r²SCAN+rVV10//rev-vdW-DF2 run on the reaction MoH2Cp2* → MoH2(cyclo[CCHCHCHCH])(Cp)* + H* on Mo(110) precovered with 1.1 (Cp) per nm², 1.75 nm² cell (remark: the same calculation in rev-vdW-DF2 missed its lab check on clean surfaces' barriers) finished: energy of the activated complex relative to the reactant in the gas phase = -3.73 eV
RPBE//rev-vdW-DF2 run on H-elimination step cyclo[C(CH2CH3)CH2CH2CH2CH2CH]* → cyclo[C(CH2CH3)CH2CH2CH2CHCH]* + H* on an Ru(10-11) slab finished: energy of the activated complex relative to the reactant in the gas phase = 0.50 eV
optB88-vdW//rev-vdW-DF2 run on reaction Rh(acac)3* → Rh(CH3C(O)CHC(CH2)O)(acac)2* + H* on Rh(111) precovered with 1.3 acac per nm², 1.57 nm² cell, acac: acetylacetonate (remark: the same calculation in rev-vdW-DF2 missed its lab check on clean surfaces' barriers; any barrier to entering the layer is left out) finished: energy of the activated complex relative to the reactant in the gas phase = -1.55 eV